PBE0-D3(BJ)/SMD//B3LYP-D4 gives the oxidative attack of HO2⁻ on the Si–Si bond of the Si(SiH3)F2–SiH3 cluster model of Si in water (1 M etchant, +6 explicit H2O, multi-step oxidation) (remark: this method missed its lab check; no saddle was found, so a constrained structure stands in for it) an activation free energy from the separated reactants to the first transition state (Si–O bond formation) at 25 °C of 24.2 kJ mol⁻¹.
HSE06 ΔSCF on r2SCAN geometries gives the Ga_Mg–N_O center in MgO in Fm-3m (charge 0, atom: N with 1 Ga at 1.92 Å and 5 Mg at 2.09 to 2.13 Å, part of the defect) (remark: such values missed their lab check) a ΔE_B(N 1s) relative to N_O (q = -1) of 1.37 eV.